Simulation summary

* BaMgS2O8 (R-3), neutral Mg vacancy, 48-atom cell, from the pure elements: DFT-LDA (remark: doubtful: it includes the strain energy of another functional's geometry) formation energy 11.02 eV
* CaTi2O4-type MgAl2O4, vanadium on the aluminum site, 1/12 substitution: SCAN+rVV10 total magnetic moment per cell 1.999 μB, max. atomic spin moment m_s 1.812 μB
* MnFe2Ge, (110) thin film, ca. 8 Å thick: AM05 work function Φ 4.44 eV
* wurtzite ZnSe (P6_3mc), C_{Se} center, 1/18 substitution: optPBE-vdW (remark: doubtful) total magnetic moment per cell 0.355 μB, max. atomic spin moment m_s 0.072 μB
* ScIrCoGa (F-43m), (1 1 0) slab, t_film = 12.9 Å: DFT (PBEsol) DOS near E_F (about ±0.2 eV) 0.573 states/eV per atom
* Ti2PdN (R-3m), (11-20) slab, t_film = 8.8 Å: HISS DOS near E_F (about ±0.2 eV) 0.381 states/eV per atom
* WFeCo2 (P4/mmm), Ru substituting for Fe, 1 in 8: DFT (r2SCAN) DOS near E_F (about ±0.4 eV) 0.761 states/eV per atom
* BaNb7O9 (P4/mmm), C_{O} center (site 1 of 4), 1/18 substitution: r2SCAN+rVV10 substitution energy 6.03 eV